[RS-DDH] CdK2SiTe4 in I-42m, tetragonal: theoretical band gap Eg = 2.15 eV
[PET-OMat-S (machine-learned potential)] AuC2GeHf4 in P-6m2, hexagonal, +1.5% biaxial strain in the (0001) plane: mean atomic volume = 16.6 Å3/atom
[DFT-HSE06] BiGaO8Ta2 in Cm, monoclinic: mean distance between the bismuth site and the 6 closest atoms = 2.394 angstrom
[DFT-r2SCAN] As2C2NbV5 in Amm2, orthorhombic (remark: doubtful): electronic density of states near the Fermi level (within about 0.2 eV) = 0.655 states/eV per atom
[LC-ωPBE] C9H5N in P-1, triclinic: theoretical band gap Eg = 9.07 eV
[DFT-r2SCAN] AsNi5Pb in P4/mmm, tetragonal: mean atomic volume = 13.2 Å3/atom
[DFT (LDA)] GaNiPdRh in F-43m, cubic, +2% biaxial strain in the (001) plane: electronic density of states near the Fermi level (within about 0.2 eV) = 1.183 states/eV per atom, average Fermi velocity = 1.670 10⁵ m/s, spin polarization P close to the Fermi level = -50.39 %, largest single-site spin moment (m_max) = 0.470 Bohr magnetons, energy difference ΔE with respect to the unstrained lattice = 3.564 meV atom⁻¹, mean in-plane stress (negative in compression) = 2.386 GPa
[SOGGA] PbSn2ZnSe4 in P4mm: ΔEf = -0.38 eV atom⁻¹